{"formula": "oxygen adlayer on a Pd(111) slab strained by +0.6%", "xc": "r2SCAN (our DFT code, four layers)", "ΔE_ads(O, θ = 1/4 ML) [eV]": -1.62, "ΔE_ads(O, 1/4 → 1/2 ML) [eV]": -0.832}
{"formula": "oxygen adlayer on a Zr(0001) slab strained by +4%", "xc": "HSE06 (our DFT code)", "ΔE_ads(O, θ = 1/4 ML) [eV]": -6.41, "work function change at 1/4 ML [eV]": -0.23}
{"formula": "O/Re(0001)", "xc": "r2SCAN (VASP, free layers: 2, layers: 6)", "ΔE_ads(O, θ = 1/4 ML) [eV]": -3.83, "ΔE_ads(O, 1/4 → 1/2 ML) [eV]": -3.70, "work function change at 1/4 ML [eV]": 0.12, "out-of-plane O vibration frequency at 1/4 monolayer [cm^-1]": 552}
{"formula": "oxygen adlayer on a Zn(0001) slab strained by +4%", "xc": "r2SCAN (our DFT code, four layers)", "ΔE_ads(O, θ = 1/4 ML) [eV]": -2.26, "ΔE_ads(O, 1/4 → 1/2 ML) [eV]": -1.98, "energy of adsorption of additional oxygen from 1/2 up to 1 monolayer coverage [eV]": 0.437, "work function change at 1/4 ML [eV]": 0.81, "out-of-plane O vibration frequency at 1/4 monolayer [cm^-1]": 365}
{"formula": "O adsorbed on the Al/Ti/Al(111) sandwich structure", "xc": "PET-MAD (a learned potential)", "ΔE_ads(O, θ = 1/4 ML) [eV]": -5.29, "ΔE_ads(O, 1/4 → 1/2 ML) [eV]": -5.45, "energy of adsorption of additional oxygen from 1/2 up to 1 monolayer coverage [eV]": -6.17, "out-of-plane O vibration frequency at 1/4 monolayer [cm^-1]": 363}
{"formula": "oxygen adlayer on a Ru(0001) slab strained by +7%", "xc": "r2SCAN (VASP, free layers: 2, layers: 4)", "ΔE_ads(O, θ = 1/4 ML) [eV]": -3.42, "out-of-plane O vibration frequency at 1/4 monolayer [cm^-1]": 408}
{"formula": "oxygen adlayer on a Pt(111) slab strained by -1%", "xc": "r2SCAN (our DFT code, four layers)", "ΔE_ads(O, θ = 1/4 ML) [eV]": -1.11, "ΔE_ads(O, 1/4 → 1/2 ML) [eV]": -0.521, "work function change at 1/4 ML [eV]": 0.07, "out-of-plane O vibration frequency at 1/4 monolayer [cm^-1]": 480}
{"formula": "oxygen on a monolayer of Ru on Pd on Ru(0001) at +5% strain", "xc": "r2SCAN (VASP, free layers: 2, k points: 12, layers: 4)", "ΔE_ads(O, θ = 1/4 ML) [eV]": -3.84, "out-of-plane O vibration frequency at 1/4 monolayer [cm^-1]": 418}
{"formula": "O/Sc(0001)", "xc": "BEEF-vdW (Quantum ESPRESSO, free layers: 2, k points: 12, layers: 4)", "ΔE_ads(O, θ = 1/4 ML) [eV]": -6.32, "work function change at 1/4 ML [eV]": 0.12}
{"formula": "oxygen adlayer on a Ni(111) slab strained by +1%", "xc": "PET-MAD (a learned potential)", "ΔE_ads(O, θ = 1/4 ML) [eV]": -3.64, "ΔE_ads(O, 1/4 → 1/2 ML) [eV]": -2.71, "energy of adsorption of additional oxygen from 1/2 up to 1 monolayer coverage [eV]": -0.985, "out-of-plane O vibration frequency at 1/4 monolayer [cm^-1]": 533}
{"formula": "O/Rh/Rh/Ru(0001)", "xc": "r2SCAN (VASP)", "ΔE_ads(O, θ = 1/4 ML) [eV]": -2.32, "ΔE_ads(O, 1/4 → 1/2 ML) [eV]": -1.81, "energy of adsorption of additional oxygen from 1/2 up to 1 monolayer coverage [eV]": -0.796, "work function change at 1/4 ML [eV]": 0.35, "out-of-plane O vibration frequency at 1/4 monolayer [cm^-1]": 503}
{"formula": "oxygen on a monolayer of Pd on Ru on Ir(111)", "xc": "PET-MAD (a learned potential)", "ΔE_ads(O, θ = 1/4 ML) [eV]": -1.72, "ΔE_ads(O, 1/4 → 1/2 ML) [eV]": -1.03, "energy of adsorption of additional oxygen from 1/2 up to 1 monolayer coverage [eV]": 0.189, "out-of-plane O vibration frequency at 1/4 monolayer [cm^-1]": 456}
{"formula": "O on Rh–Ir–Rh(111) under -2.5% strain", "xc": "PET-MAD (a learned potential)", "ΔE_ads(O, θ = 1/4 ML) [eV]": -2.72, "ΔE_ads(O, 1/4 → 1/2 ML) [eV]": -2.33, "energy of adsorption of additional oxygen from 1/2 up to 1 monolayer coverage [eV]": -0.96, "out-of-plane O vibration frequency at 1/4 monolayer [cm^-1]": 522}
{"formula": "O adsorbed on monolayer Ag on Au(111) under -2% strain", "xc": "PET-MAD (a learned potential)", "ΔE_ads(O, θ = 1/4 ML) [eV]": -1.32, "ΔE_ads(O, 1/4 → 1/2 ML) [eV]": -0.0947, "energy of adsorption of additional oxygen from 1/2 up to 1 monolayer coverage [eV]": 1.16, "out-of-plane O vibration frequency at 1/4 monolayer [cm^-1]": 394}
{"formula": "oxygen on Mo(110) at +9% strain", "xc": "r2SCAN (our DFT code)", "ΔE_ads(O, θ = 1/4 ML) [eV]": -4.17, "ΔE_ads(O, 1/4 → 1/2 ML) [eV]": -4.06, "energy of adsorption of additional oxygen from 1/2 up to 1 monolayer coverage [eV]": -3.58, "out-of-plane O vibration frequency at 1/4 monolayer [cm^-1]": 459}
{"formula": "oxygen adlayer on a Be(0001) slab strained by -1.5%", "xc": "PET-MAD (a learned potential)", "ΔE_ads(O, θ = 1/4 ML) [eV]": -4.41, "ΔE_ads(O, 1/4 → 1/2 ML) [eV]": -4.24, "energy of adsorption of additional oxygen from 1/2 up to 1 monolayer coverage [eV]": -2.25, "out-of-plane O vibration frequency at 1/4 monolayer [cm^-1]": 502}